monoclinic ordered Mg0.375Cd0.25Zn0.375O in #8, sulfur substitutional on oxygen (S_O) (site 4 of 8), substituted fraction x = 1/16
functional: LDA
remark: doubtful: it includes the strain energy of another functional's geometry
energy of substitution: 3.51 eV

monoclinic ordered Sn0.5Ge0.1875Si0.3125 in #6, bismuth substitutional on tin (Bi_Sn) (site 7 of 8), substituted fraction x = 1/16
functional: HSE06
electronic density of states near the Fermi level (within about 0.4 eV): 0.136 states/eV per atom

trigonal NbWS2Se2 in #156, neutral missing niobium atom (v_Nb) (next to 6 Se), 48-atom host supercell
functional: rVV10
electronic density of states near the Fermi level (within about 0.4 eV): 0.333 states/eV per atom

tetragonal TiCu3Zn4 in #123, palladium substitutional on copper (Pd_Cu) (site 3 of 3), substituted fraction x = 1/12
functional: HSE06
remark: doubtful: it includes the strain energy of another functional's geometry
energy of substitution: -0.84 eV

hexagonal Ti3Nb3Ge2Si in #189
functional: HSE06
calculated E_gap: 0.00 eV

hexagonal BaAuSn in #194
functional: MS-PBEl
calculated E_gap: 0.00 eV

InGaSSe in Pmn21, neutral S vacancy, 32-atom cell, from the pure elements
functional: PET-OMAD-S (machine-learned potential)
formation enthalpy: 2.19 eV

double perovskite Sr2AlNbO6, yttrium substitutional on niobium (Y_Nb), substituted fraction x = 1/4
functional: HSE06
remark: doubtful
total spin moment m_s of the cell: 0.500 Bohr magnetons
maximum spin magnetic moment on a single atom: 0.067 Bohr magnetons

tetragonal MgTi2Rh3 in #123, neutral interstitial boron (B_i), 24 atoms per supercell, pure elements as reference
functional: MACE-MPA-0 (machine-learned potential)
formation enthalpy: 1.59 eV

orthorhombic PbGeSn2Se3Te in #38
functional: HSE06
m_h* (harmonic average over directions): 0.195 m₀

hexagonal Co3PdNi2 in #187, neutral cobalt on the palladium site (Co_Pd), 54-atom host supercell
functional: r2SCAN+rVV10
electronic density of states near the Fermi level (within about 0.4 eV): 0.945 states/eV per atom
near-E_F spin polarization: -70.43 %
total spin moment m_s of the cell: 70.51 Bohr magnetons
maximum spin magnetic moment on a single atom: 2.100 Bohr magnetons

AlB2-type MgB2, nickel substitutional on magnesium (Ni_Mg), substituted fraction x = 1/8
functional: r2SCAN
cell parameter a: 3.050 Å
c-axis length: 3.449 Å
mean dopant-site bond length (CN = 12): 2.434 Å
volumetric strain based on volume per atom: -2.892 %

TaGa2Al, (100) film, about 11 Å thick ({110} on the underlying tetragonal axes), with In for the outermost Al
functional: HISS
electron work function: 4.37 eV

monoclinic Cs4Pb3GeSb4 in #8
functional: r2SCAN
calculated E_gap: 0.31 eV

tetragonal NbMo5Pt2 in #115, neutral missing niobium atom (v_Nb), 32-atom host supercell
functional: OFR2
electronic density of states near the Fermi level (within about 0.4 eV): 1.014 states/eV per atom

TiIr2In in P4/mmm, (110) surface, 4.2 Å film
functional: r2SCAN
electronic density of states near the Fermi level (within about 0.2 eV): 0.753 states/eV per atom

AgSbTe2 in C2/m, (010) surface, 8.6 Å film
functional: revTPSS
remark: doubtful: it includes the strain energy of another functional's geometry
E_surf: 0.34 J m⁻²

orthorhombic ordered Ge2.5Si1.5C in #44, (010) surface plane, thickness t = 5.4 Å
functional: r2SCAN
electronic density of states near the Fermi level (within about 0.2 eV): 0.241 states/eV per atom

K2AuAgO4 in Pm, Cu substituting for Ag, 1 in 4
functional: HSE06
energy of substitution: -1.51 eV

orthorhombic ordered Cd0.2Hg0.8Se0.2Te0.8 in #44, (100) surface plane, thickness t = 9.1 Å
functional: HISS
calculated E_gap: 1.48 eV

hexagonal CsSnSb in #186, (11-20) surface plane, thickness t = 4.5 Å
functional: HSE06
ionisation energy: 3.16 eV

monoclinic CaCr2O6 in #12
functional: r2SCAN
remark: doubtful
m_e*: 2.65 m₀

trigonal SrZnO2 in #152, (10-10) surface plane, thickness t = 16.3 Å
functional: HISS
EA: 1.55 eV

trigonal PtAg in #164
functional: EAM (force field)
volume per atom: 15.8 Å3/atom